First-principles data

We ran DFT-PBEsol on the 180° ferroelectric domain wall parallel to (010) in the polar orthorhombic (Pca2_1) phase of ZrO₂ (tetragonal motif preserved, 0.5 u.c. polar-layer shift, strains ε_aa = -3% and ε_bb = 0% transverse to the polarization) (remark: not checked against measurements) and found that its σ_DW is 214.2 mJ/m², its barrier for the whole wall to move one step, with oxygen staying in its cation tetrahedron is 26.1 mJ/m² and its polarisation jump ΔP across the wall, oxygen not leaving its cation tetrahedron is 116.7 μC/cm2. We ran r2SCAN+rVV10 on the 180° ferroelectric domain wall parallel to (100) in the polar orthorhombic (Pca2_1) phase of HfO₂ (with the tetragonal pattern reversed and the polar layers in register, strained across the polar axis by 0% along a and +3% along b) (remark: not checked against measurements) and found that its σ_DW is 313.1 mJ/m², its barrier for the whole wall to move one step with oxygen crossing the cation plane is 23.3 mJ/m², its field that removes the barrier for the whole wall to move at 0 K (with oxygen crossing the cation plane) is 2.8 MV/cm, its wall polarization change ΔP, with oxygen crossing the cation layer is 137.2 μC/cm2 and its interfacial expansion normal to the DW is -6 pm.